Computed values

optB88-vdW//rev-vdW-DF2 run on H abstraction from HCOOH* to give COOH* and H* on Ru(0001) bearing 1.3 PhEt per nm², 1.59 nm² cell, PhEt: ethylbenzene (remark: the same calculation in rev-vdW-DF2 missed its lab check on clean surfaces' barriers; the clean surface's cell may differ in width) finished: energy of the transition state less that on the clean surface, both relative to the gas = 0.09 eV